PBE+D3(BJ) run on Bi3SbTe6 in Pm, no. 6 finished: energy of mixing from Bi2Te3 and Sb2Te3 in the R-3m structure = 1.415 meV/atom